Computed values

C<sub>4</sub>H<sub>5</sub>IN<sub>4</sub>O<sub>2</sub> (space group P-1)
functional: r²SCAN+rVV10
nearest neighbours (C–H): 1.09 Å
nearest neighbours (O–N): 1.23 Å
nearest neighbours (N–N): 1.30 Å
nearest neighbours (C–N): 1.35 Å
nearest neighbours (C–I): 2.06 Å

vanadium diphosphide (space group I4/mcm)
functional: DFT (r2SCAN)
nearest neighbours (P–P): 2.18 Å
nearest neighbours (V–P): 2.52 Å

YCo<sub>2</sub>GeN (space group Cmcm)
functional: DFT (r2SCAN)
nearest neighbours (Co–N): 1.81 Å
nearest neighbours (Co–Ge): 2.36 Å
nearest neighbours (Y–N): 2.50 Å

BiScS<sub>2</sub> (space group P2/c)
functional: r²SCAN+rVV10
nearest neighbours (Sc–S): 2.55 Å
nearest neighbours (Bi–S): 2.77 Å

Li<sub>2</sub>BaTcCl<sub>8</sub> (space group P-1)
functional: r²SCAN+rVV10
nearest neighbours (Li–Cl): 2.32 Å
nearest neighbours (Tc–Cl): 2.34 Å
nearest neighbours (Ba–Cl): 3.10 Å

Ag<sub>2</sub>Si<sub>2</sub>O<sub>5</sub> (space group Pbcn)
functional: DFT (r2SCAN)
nearest neighbours (Si–O): 1.60 Å
nearest neighbours (Ag–O): 2.28 Å

BaMn2Sn2 (space group I4/mmm)
functional: DFT (r2SCAN)
nearest neighbours (Mn–Sn): 2.79 Å
nearest neighbours (Ba–Sn): 3.68 Å

La<sub>12</sub>Co<sub>5</sub>Rh (space group C2/m)
functional: r²SCAN+rVV10
nearest neighbours (La–Co): 2.74 Å
nearest neighbours (La–Rh): 2.84 Å

gadolinium dodecaboride (space group Fm-3m)
functional: DFT (r2SCAN)
nearest neighbours (B–B): 1.73 Å
nearest neighbours (Gd–B): 2.79 Å

Tl<sub>3</sub>LaO<sub>6</sub> (space group P2<sub>1</sub>/m)
functional: DFT (r2SCAN)
nearest neighbours (Tl–O): 2.19 Å
nearest neighbours (La–O): 2.42 Å

Sc5IrAg4 (space group P4/mmm)
functional: DFT (r2SCAN)
nearest neighbours (Sc–Ir): 2.81 Å
nearest neighbours (Sc–Ag): 2.94 Å

Ba<sub>6</sub>PtTi<sub>5</sub>O<sub>18</sub> (space group P3m1)
functional: DFT (r2SCAN)
nearest neighbours (Ti–O): 1.88 Å
nearest neighbours (Pt–O): 1.99 Å
nearest neighbours (Ba–O): 2.77 Å

NiMn<sub>3</sub>Cr<sub>8</sub>S<sub>16</sub> (space group R3m)
functional: DFT (r2SCAN)
nearest neighbours (Ni–S): 2.30 Å
nearest neighbours (Mn–S): 2.36 Å
nearest neighbours (Cr–S): 2.40 Å

Ti<sub>6</sub>AgIn<sub>5</sub> (space group Cmmm)
functional: DFT (r2SCAN)
nearest neighbours (Ag–In): 2.90 Å
nearest neighbours (Ti–In): 2.95 Å
nearest neighbours (Ti–Ti): 2.95 Å
nearest neighbours (In–In): 2.96 Å

spinel Ni<sub>2</sub>CoO<sub>4</sub> (space group Fd-3m)
functional: r²SCAN+U
nearest neighbours (Co–O): 1.89 Å
nearest neighbours (Ni–O): 1.98 Å

SrLa<sub>4</sub>Cr<sub>5</sub>O<sub>15</sub> (space group C2/m)
functional: r²SCAN+U
nearest neighbours (Cr–O): 1.92 Å
nearest neighbours (La–O): 2.67 Å
nearest neighbours (Sr–O): 2.74 Å

Sr<sub>3</sub>Ag<sub>4</sub>In<sub>4</sub> (space group Immm)
functional: DFT (r2SCAN)
nearest neighbours (Ag–In): 2.86 Å
nearest neighbours (Sr–Ag): 3.39 Å

HfPd<sub>5</sub>Sn (space group P4/mmm)
functional: DFT (r2SCAN)
nearest neighbours (Pd–Sn): 2.68 Å
nearest neighbours (Hf–Pd): 2.79 Å
nearest neighbours (Pd–Pd): 2.79 Å

K<sub>4</sub>PbF<sub>6</sub> (space group R-3c)
functional: DFT (r2SCAN)
nearest neighbours (Pb–F): 2.41 Å
nearest neighbours (K–F): 2.64 Å

Mg<sub>3</sub>RhPd<sub>2</sub> (space group P-3m1)
functional: DFT (r2SCAN)
nearest neighbours (Mg–Rh): 2.66 Å
nearest neighbours (Mg–Pd): 2.67 Å

Th<sub>2</sub>NBr<sub>3</sub> (space group C2/m)
functional: r²SCAN+rVV10
nearest neighbours (Th–N): 2.31 Å
nearest neighbours (Th–Br): 3.02 Å

Al<sub>2</sub>MoO<sub>4</sub>(SeO<sub>3</sub>)<sub>2</sub> (space group Pnma)
functional: DFT (r2SCAN)
nearest neighbours (Se–O): 1.68 Å
nearest neighbours (Mo–O): 1.70 Å
nearest neighbours (Al–O): 1.86 Å

MoMn3Ni12 (space group P4/mmm)
functional: DFT (r2SCAN)
nearest neighbours (Mn–Ni): 2.49 Å
nearest neighbours (Ni–Ni): 2.51 Å
nearest neighbours (Mo–Ni): 2.52 Å

Fr<sub>2</sub>KMnF<sub>6</sub> (space group I4/mmm)
functional: r²SCAN+U
nearest neighbours (Mn–F): 1.88 Å
nearest neighbours (K–F): 2.59 Å
nearest neighbours (Fr–F): 3.19 Å